Calculated properties

HfO2 with the monoclinic P21/c structure and 6.25% cationic substitution by Ce, no applied stress, one SQS realization with cell contents Hf30Ce2O64; r²SCAN; pseudocubic short-axis length: 5.145 Å; intermediate pseudocubic lattice constant: 5.202 Å; longest pseudocubic lattice parameter: 5.325 Å
antipolar orthorhombic Pbca HfO2 with a lanthanum cation fraction of 6.25% and a compensating oxygen-vacancy concentration of 1.56% of O sites, no applied stress, one SQS realization with cell contents Hf30La2O63; r²SCAN+rVV10 (remark: not checked against measurements); pseudocubic short-axis length: 5.020 Å; intermediate pseudocubic lattice constant: 5.093 Å; longest pseudocubic lattice parameter: 5.250 Å
Hf0.5Zr0.5O2:Cr (18.8 cat%) in the monoclinic P21/c phase with compensating V_O on 4.69% of sites, no applied stress, one SQS realization with cell contents Hf13Zr13Cr6O61; r²SCAN+rVV10 (remark: not checked against measurements; the atoms moved further after the cell was relaxed, which leaves some stress); pseudocubic short-axis length: 5.090 Å; intermediate pseudocubic lattice constant: 5.107 Å; longest pseudocubic lattice parameter: 5.264 Å
P42/nmc HfO2 containing 3.12% uncompensated V_O per O site, pseudomorphic to the polar phase's (001) plane biaxially strained by -2%, adopting its own minimum-energy orientation, Hf32O62 cell; PBEsol (remark: not checked against measurements); pseudocubic short-axis length: 4.914 Å; intermediate pseudocubic lattice constant: 5.123 Å; longest pseudocubic lattice parameter: 5.178 Å
Al/Y co-doped Hf0.5Zr0.5O2 (6.25/6.25 cat.%, antipolar o-phase, Pbca) with 3.12% of its O sites vacant for charge balance, no applied stress, one SQS realization with cell contents Hf14Zr14Al2Y2O62; r²SCAN+rVV10 (remark: not checked against measurements); pseudocubic short-axis length: 5.032 Å; intermediate pseudocubic lattice constant: 5.065 Å; longest pseudocubic lattice parameter: 5.212 Å
tetragonal (P42/nmc) HfO2 with Sm on 6.25% of the cation sites and compensating vacancies on 1.56% of the O sites, stress-free, one quasi-random Hf30Sm2O63 cell; PBEsol (remark: not checked against measurements; the tetragonal cell is distorted, and is tetragonal only on average); pseudocubic short-axis length: 5.084 Å; intermediate pseudocubic lattice constant: 5.095 Å; longest pseudocubic lattice parameter: 5.158 Å
tetragonal (P42/nmc) ZrO2 co-doped with 12.5 at.% Y and 12.5 at.% Nb (cation basis), no applied stress, one SQS realization with cell contents Zr24Y4Nb4O64; LDA (remark: not checked against measurements); pseudocubic short-axis length: 5.055 Å; intermediate pseudocubic lattice constant: 5.074 Å; longest pseudocubic lattice parameter: 5.114 Å
Hf0.5Zr0.5O2, tetragonal, S.G. P42/nmc, 6.25% of cation sites occupied by Si, on a (111) polar-phase template at +1% epitaxial strain, in its own energetically favored orientation, one Hf15Zr15Si2O64 quasirandom configuration; LDA (remark: not checked against measurements; the tetragonal cell is distorted, and is tetragonal only on average); pseudocubic short-axis length: 4.990 Å; intermediate pseudocubic lattice constant: 5.062 Å; longest pseudocubic lattice parameter: 5.134 Å
3.12 cat.% Si-doped tetragonal Hf0.5Zr0.5O2 (P42/nmc) with 1.56% uncompensated O vacancies per O site, no applied stress, one SQS realization with cell contents Zr16Hf15SiO63; r²SCAN+rVV10 (remark: not checked against measurements); pseudocubic short-axis length: 5.054 Å; intermediate pseudocubic lattice constant: 5.058 Å; longest pseudocubic lattice parameter: 5.173 Å
antipolar orthorhombic Pbca Hf0.5Zr0.5O2 with a calcium cation fraction of 9.38% and a compensating oxygen-vacancy concentration of 4.69% of O sites, no applied stress, one SQS realization with cell contents Zr15Hf14Ca3O61; LDA (remark: not checked against measurements); pseudocubic short-axis length: 5.022 Å; intermediate pseudocubic lattice constant: 5.080 Å; longest pseudocubic lattice parameter: 5.144 Å
Hf0.5Zr0.5O2, tetragonal, S.G. P42/nmc, 12.5% of cation sites occupied by Sn, no applied stress, one SQS realization with cell contents Hf14Zr14Sn4O64; r²SCAN+rVV10 (remark: not checked against measurements); pseudocubic short-axis length: 5.070 Å; intermediate pseudocubic lattice constant: 5.074 Å; longest pseudocubic lattice parameter: 5.240 Å
charge-compensated Dy-doped tetragonal Hf0.5Zr0.5O2 (P42/nmc) with Dy on 18.8% of cation sites and vacancies on 4.69% of O sites, no applied stress, one SQS realization with cell contents Hf13Zr13Dy6O61; PBEsol (remark: not checked against measurements; the tetragonal cell is distorted, and is tetragonal only on average; nearer to cubic than to tetragonal); pseudocubic short-axis length: 5.121 Å; intermediate pseudocubic lattice constant: 5.131 Å; longest pseudocubic lattice parameter: 5.131 Å